Calculated properties

Compound; Symmetry; System; Method; Remark; Result
amorphous indium gallium zinc oxide with an atomic ratio of In:Ga:Zn = 1:2:1; -; O atom (bonded to 1 In and 2 Ga at 1.85 to 2.10 Å) (the higher in coupling of 2 such), defect-free, melt-quenched sample 2; r²SCAN with semicore states; "such values missed their lab check; a learned potential made the glass"; ¹⁷O quadrupole coupling constant (C_Q) 5.21 MHz
amorphous indium gallium zinc oxide with an atomic ratio of In:Ga:Zn = 5:1:3; -; "O atom (bonded to 2 In and 1 Ga; 2.68 Å from the defect) at an O vacancy holding one H (charge +1; as H on metal; the missing O was bonded to 3 In and 1 Ga; nearest metals Ga at 1.8 Å, In at 2.2 Å, In at 2.3 Å, In at 2.3 Å and In at 3.4 Å)"; r²SCAN; "such values missed their lab check; a learned potential made the glass"; "¹⁷O quadrupole coupling constant (C_Q) -3.95 MHz; electric field gradient asymmetry parameter 0.88"
α-cristobalite SiO2(101) surface with 4.9 single silanol groups per nm²; -; "C atom (in C5H14InO; bonded to 3 H and C; one of 2 alike) of reacted InMe2(OiPr) (turned into C5H14InO (with H from the slab, on O)), at a coverage of 0.61/nm²"; PBEsol ΔSCF on r²SCAN+rVV10 geometries; "not checked against measurements; other products may be lower"; core-level C 1s binding-energy shift (relative to C bonded to 3 H and C in gaseous InMe2(OiPr)) 0.72 eV
aluminum; Fm-3m; self-supporting film (orientation (100), thickness 2.99 nm), 15 atomic layers thick, [001] transport direction, T = 300 K; r²SCAN; not checked against measurements; "width-normalized ballistic conductance at ΔEF = -0.2 eV 51.0 G₀/nm; width-normalized ballistic conductance at ΔEF = -0.1 eV 51.0 G₀/nm; width-normalized ballistic conductance at ΔEF = +0.1 eV 52.0 G₀/nm; width-normalized ballistic conductance at ΔEF = +0.2 eV 52.8 G₀/nm"
Ce-substituted Pca2₁ Hf0.5Zr0.5O2, 6.25% of cation sites; -; +2% biaxial strain relative to the polar phase's (111) plane, lowest-energy orientation for this phase, one Hf15Zr15Ce2O64 SQS cell; LDA; not checked against measurements; total energy relative to the ferroelectric orthorhombic (Pca2_1) film 0.0 meV per formula unit
surface-bound CN on the (10-11) facet of ruthenium; -; 0.93 nm² of surface per periodic cell; RPBE//rev-vdW-DF2; a forced packing, past saturation; "mean formation energy per adsorbate at 11.9 per nm², referenced to CH4(g), NH3(g) and H2(g) 3.21 eV; mean formation energy per adsorbate at 15.1 per nm², referenced to CH4(g), NH3(g) and H2(g) 3.84 eV"
gas-phase reaction GeH3(SiH3) → GeH2 + SiH4; -; -; transition-state theory on PBE0-D3(BJ); "not checked against measurements; the saddle lies below the separated products"; "log10 of the HPL rate constant k∞ in s⁻¹ at 200 °C -2.8; log10 of the HPL rate constant k∞ in s⁻¹ at 300 °C 0.1; log10 of the HPL rate constant k∞ in s⁻¹ at 400 °C 2.1"
dissociative electron capture by gaseous AcOH to give OAc + H⁻; -; parent molecule: acetic acid; B2GP-PLYP-D3(BJ)//ωB97X-D3(BJ); not checked against measurements; thermochemical threshold Eth(0 K) 4.01 eV